Computed values

At the r2SCAN+rVV10 level, pseudomorphic aluminum on platinum (100) (2 ML film) shows an E_vac − EF of 4.68 eV, a d_min between first-ML atoms and substrate Pt of 2.57 Å, a net Bader charge per atom of the first layer of 1.43 e and a layer-resolved Hirshfeld spin moment per atom of the top layer, absolute value of 0.00 μ_B.

According to DFT (r2SCAN), an O atom (bonded to 1 In and 2 Zn; to 2 In and 2 Zn without the defect; 3.08 Å from the defect) at interstitial H (charge -1; as H on metal; nearest metals Zn at 1.5 Å, In at 2.2 Å, Zn at 2.5 Å, In at 2.6 Å and Zn at 2.8 Å) in amorphous InZnO_x (In/Zn = 1/2) (remark: not checked against measurements; a learned potential made the glass; usually not the lowest form at this charge; includes a lasting rearrangement of the glass; without the cell's charged background, about 0.2 eV higher per unit of positive charge; with the core hole its sign may differ) has an initial-state O 1s core-level shift (CLS) from the mean O binding energy in the defect-free film of -0.13 eV and an initial-state oxygen 1s core-electron binding energy minus that of the same atom without the defect of -0.02 eV.

According to optB88-vdW//r2SCAN+rVV10, the reaction C3H9OSi* + H* → C3H10OSi at a full inhibitor layer of (dimethylamino)trimethylsilane (bound by SiMe3(NMe2) + H* → SiC3H9* + C2H7N; 2.8 per nm²) on Cu₂O(100) with 5.6 bridging OH/nm² (model of native copper oxide) (simulation cell cross-section 1.43 nm²) (remark: r2SCAN+rVV10 missed its lab check on layers' densities and losses) has a reaction energy ΔE, products in the adsorbed state of 1.91 eV, a reaction energy after desorption of the gaseous product of 3.08 eV and a by-product desorption energy of 1.17 eV.

According to binary-encounter-Bethe (BEB) theory on Hartree-Fock orbitals with an ωB97M-V threshold, gaseous SnF4(thf) (name: tetrafluoro(tetrahydrofuran)tin) (remark: not checked against measurements) has a σ_max (total electron-impact ionization) of 16.3 Å² and an electron ionization (EI) cross-section peak energy of 98 eV.

At the DFT (PBEsol) level, the band of the antisymmetric Si-H stretch of SiH2 bonded to Si (one mode per cell) at the reacting site after the step Si2H6(g) → Si2H5* + H* (at the two atoms of one dimer (bare Si and bare Si)) on clean Si0.75Ge0.25(001)-2×1 (supercell cross-section 2.4 nm²) (remark: the product may have lower forms) shows a mean bond length ⟨r⟩ of the stretching bonds of 1.502 Å.

At the DFT (r2SCAN) level, an O atom (bonded to 1 In, 1 Ga and 1 Zn; 2.84 Å from the defect) at an O vacancy (charge 0; the missing O was bonded to 1 Ga and 2 Zn; nearest metals Zn at 1.6 Å, Ga at 1.7 Å, Zn at 1.8 Å, Zn at 2.7 Å and Zn at 3.3 Å) in InGaZnO₄ (amorphous) (remark: not checked against measurements; a learned potential made the glass; with the core hole its sign may differ) shows an initial-state O 1s core-level shift (CLS) from the mean O binding energy in the defect-free film of -0.32 eV and an initial-state oxygen 1s core-electron binding energy minus that of the same atom without the defect of -0.04 eV.

According to optB88-vdW//r2SCAN+rVV10, Mo(CO)6 adsorbed on a full inhibitor layer of 1,3-dimethylimidazol-2-ylidene (bound by IMe + H* → C5H9N2*; 0.7 per nm²) on amorphous SiO₂ with 4.1 OH/nm² (simulation cell cross-section 1.45 nm²) (remark: not checked against measurements; one patch of a glass that a learned potential made; the slab has a lower form) has an energy change on adsorption of the intact molecule (negative if bound) of -0.74 eV.

At the HSE06 on r2SCAN geometries level, LiTaO₃ (lithium tantalate) (space group R3c) (LiNbO₃-type phase, under pure shear stress on (01-12) along [01-1-1]) (remark: on a coarse k-mesh that may miss the band edges) shows an Eg at the highest stress reached with r2SCAN of 4.94 eV.